HgCu₂GeSe₂Te₂ (C2) by MACE-MPA-0 (machine-learned potential) -> lowest zone-centre optic mode frequency (negative when imaginary) 34.61 cm-1
TlPd₈ (I4/mmm) by MACE-MPA-0 (machine-learned potential) -> lowest zone-centre optic mode frequency (negative when imaginary) 85.89 cm-1